Formula & System & Method & Remark & Result \\
\hline
SiH3Cl* → SiH2Cl* + H* step on Si-terminated t-WSi2(112) at a CH3 precoverage of 4.8 nm⁻² & periodic surface cell of 1.24 square nanometres & r2SCAN+rVV10//rev-vdW-DF2 & not checked against measurements; the surface itself rearranges; the layer rearranges into a higher form than its reference, and a lower one may exist & reaction energy relative to isolated adsorbed species, without coadsorbate interactions -0.34 eV \\
amorphous Si2N2O with 1.7 NH2, 3.4 OH and 3.4 NH per nm² & etch step (*N)(*O)2Si(NH2) + HF(g) + NH3(g) → (*O)2SiF(NH2) + *NH + NH3(g) (HF breaking the Si-N back bond, with NH3 as the proton's relay), at the Si that starts bonded to O at 1.63, O at 1.64, N at 1.71 and N at 1.72 Å, whose 1.72 Å bond breaks, 1.18 nm² cell & HSE06-D3(BJ)//r2SCAN+rVV10 & not checked against measurements; its edge-sharing tetrahedra may be unusually reactive; one patch of a glass that a learned potential made; one site of one small amorphous model; the surface is metastable, as it has a lower form & energy of the separated products relative to the separated reactants -0.44 eV; ΔE (separated reactants → adsorbed products) -1.16 eV; energy required to desorb the volatile reaction product 0.71 eV \\
MgSiO3 with an amorphous structure & reaction Mg-O + NH3 → Mg-NH2 + H-O of one molecule with one Mg-O bond, at a representative 2.09 Å Mg–O bond, with the attacked Mg coordinated by 5 O, and the leaving O by 1 Si and 3 Mg at 91°, 95° and 104° to that bond & r2SCAN+rVV10 & this method missed its lab check on reaction energies; a learned potential made the glass; other bonds change too; the search is unsure in glasses with a metal & product-state energy with the free molecule plus empty glass as the zero of energy (negative = more stable) 2.16 eV \\
Pt(CH3)2(CO)* → Pt(CH3)(CO)* + CH3* on Pt(111) & - & optB88-vdW//rev-vdW-DF2 & this method puts whole depositions too far uphill & reaction energy relative to isolated adsorbed species, without coadsorbate interactions -0.26 eV \\
the reaction SiF* + H* → HF* + Si* on Si-terminated HfSi(210) (axes b < c < a) & - & rev-vdW-DF2 & not checked against measurements & reaction energy relative to isolated adsorbed species, without coadsorbate interactions 0.75 eV \\
β-Si3N4(0001) with NH2 at 6.0 × 10¹⁴ cm⁻² and NH at 6.0 × 10¹⁴ cm⁻² & reaction N-SiHCl2* + NH2 → N-SiCl2* + NH3 (hydrogen abstraction by a radical; following N-H* + SiHCl3 → N-SiHCl2* + HCl; the grafted Si is bonded to one NH of the surface), computational cell spanning 1.50 nm^2 & HSE06-D3(BJ)//r2SCAN+rVV10 with a CCSD(T) cluster correction & not checked against measurements & energy of the separated products relative to the separated reactants -0.74 eV; energy of the adsorbed products relative to the separated reactants, prior to desorption -0.98 eV; ΔE for desorption of the volatile product 0.23 eV \\
ZnSnO3 with an amorphous structure & reaction Zn-O + H2O → Zn-OH + H-O of one molecule with one Zn-O bond, at a single typical bond 2.06 Å long, where the attacked zinc has 4 Zn–O bonds and the leaving oxygen has 3 O–Zn and 1 O–Sn bonds, the reacting one at 86°, 109° and 118° to the others & rev-vdW-DF2 on r2SCAN+rVV10 geometries & the same calculation in r2SCAN+rVV10 missed its lab check on reaction energies; a learned potential made the glass; other bonds change too; the search is unsure in glasses with a metal & product-state energy with the free molecule plus empty glass as the zero of energy (negative = more stable) 0.86 eV \\
reaction Zr(CH3O)(MeCp)2(CH2)* → Zr(CH3O)(MeCp)2* + CH2* on Al-terminated D023-ZrAl3(110) & - & optB88-vdW//rev-vdW-DF2 & this method puts whole depositions too far uphill & reaction energy relative to isolated adsorbed species, without coadsorbate interactions -0.25 eV \\
the reaction N2H4* → 2 NH2* on Ir(211) precovered with 1.8 CH2CHCH2 per nm² & 1.09 nm² cell & r2SCAN+rVV10//rev-vdW-DF2 & not checked against measurements & reaction energy relative to isolated adsorbed species, without coadsorbate interactions -2.58 eV \\
α-cristobalite SiO2(101) with 4.9 single silanols per nm² & reaction O-SiH2(NHtBu)* + O → O-SiH(NHtBu)* + OH (hydrogen abstraction by a radical; following O-H* + SiH2(NHtBu)2 → O-SiH2(NHtBu)* + tBuNH2; the grafted Si is bonded to one O of the surface), 1.63 nm² cell & HSE06-D3(BJ)//r2SCAN+rVV10 & not checked against measurements & energy of the separated products relative to the separated reactants -0.59 eV; energy of the adsorbed products relative to the separated reactants, prior to desorption -0.75 eV; ΔE for desorption of the volatile product 0.16 eV \\
the reaction cyclo[CCH2CH2CHCCH2CHCH]* + O* → cyclo[CCH2CHCHCCH2CHCH]* + OH* on Rh(100) & - & optB88-vdW//rev-vdW-DF2 & not checked against measurements & reaction energy relative to isolated adsorbed species, without coadsorbate interactions -0.21 eV \\
reaction Al(N(CH3)2)(hfac)* → Al(N(CH3)2)* + hfac* on Al/Cu-terminated η2-CuAl(001) (axes b < c < a) & hfac: hexafluoroacetylacetonate & optB88-vdW//rev-vdW-DF2 & this method puts whole depositions too far uphill & reaction energy relative to isolated adsorbed species, without coadsorbate interactions 0.75 eV \\